Compound; Space group; System; Functional; Remark; Result
Cs2PdH2; I4/mmm; -; MACE-MPA-0 (machine-learned potential); -; "elastic tensor component C44 0.34 GPa; Poisson's ratio (Hill) 0.387"
(11-20) TaFeB4 surface; P6/mmm; 6.2 Å thick film; PBEsol+DMFT; -; theoretical band gap Eg 0.00 eV
UCdO4; Cmmm; neutral vacant oxygen site (3-fold site), 24-atom simulation cell, with respect to the elemental phases; N12; doubtful: it includes the strain energy of another functional's geometry; formation energy E_f 3.81 eV
Ti3AuAl2; P4/mmm; -; GGA-PBEsol; -; volume per atom 15.9 Å³/atom
(001) In2Te surface; C2/m; 12.6 Å thick film; r²SCAN; doubtful; workfunction 4.28 eV
AsP3; R3; neutral vacant phosphorus site, As-rich environment, 36 atoms per supercell; PET-OMat-S (machine-learned potential); -; formation energy E_f 1.71 eV
Ta3V3Si2; R32; -; rev-vdW-DF2; -; density of states N(E) averaged over approximately EF ± 0.4 eV 1.155 states/eV per atom
Sc6As2Te3Se; P-1; iodine-for-tellurium substitution (site 1 of 2), on 1 of 9 sublattice sites; PET-OMAD-S (machine-learned potential); -; substitution energy E_sub 0.76 eV
LiC2H3O5; P1; -; r²SCAN; -; "theoretical largest gap near EF 3.828 eV; theoretical E_LUMO − E_HOMO 3.828 eV"
(11-20) Hf3ZrC2Sn2 surface; P3m1; 8.3 Å thick film; r²SCAN; -; workfunction 3.66 eV
Ag7Te3Se; Cm; -; HSE; -; density of states N(E) averaged over approximately EF ± 0.4 eV 0.303 states/eV per atom
(101) CsIF surface; I4/mmm; 8.5 Å thick film; r²SCAN; -; ionization potential 4.64 eV
(110) HfAgCuIn surface; F-43m; 9.2 Å thick film; GGA-PBEsol; -; workfunction 4.59 eV
Co6CuAg; Pmm2; -; WC; -; net magnetic moment μ 1.29 μB per atom
ZrTi4Se10; P-3m1; -; BEEF-vdW; -; density of states N(E) averaged over approximately EF ± 0.4 eV 0.378 states/eV per atom
RuIrO4; I41md; (110) surface, 4.5 Å film; PBEsol+DMFT; -; "maximum long-time d-shell magnetic moment in the paramagnetic phase 0.458 Bohr magnetons; largest instantaneous d-shell magnetic moment 1.606 Bohr magnetons; quasiparticle mass enhancement 1/Z 1.227"
(010) In2Ga3P4As surface; Cm; 8.0 Å thick film; r²SCAN; -; ionization potential 5.42 eV
(100) PrZnSbO surface; P4/nmm; 8.2 Å thick film; GGA-PBEsol; -; max. atomic spin moment ms 1.913 Bohr magnetons
(110) Pt4AuCu surface; P4/mmm; 3.9 Å thick film; EAM (force field); -; E_surf 2.15 J/m²
MgCd3S3Se; P1; Bi substituting for Cd (next to 3 S and 1 Se), 1 in 12; MACE-MPA-0 (machine-learned potential); -; substitution energy E_sub 1.62 eV
Zr3NiSi3; C2/m; -; GGA-PBEsol; -; enthalpy of formation -1.02 eV/atom
TaNbO5; C2; H substituting for O (site 1 of 6), 1 in 20; optB88-vdW; -; "cell spin magnetic moment 0.982 Bohr magnetons; max. atomic spin moment ms 0.458 Bohr magnetons"
Y2ZrO5; C2/c; chlorine-for-oxygen substitution (site 3 of 3), on 1 of 20 sublattice sites; TPSS; -; "theoretical largest gap near EF 3.508 eV; theoretical E_LUMO − E_HOMO 0.590 eV"
IrPt2; P-3m1; ruthenium-for-iridium substitution, on 1 of 9 sublattice sites; GGA-PBEsol; -; substitution energy E_sub -0.16 eV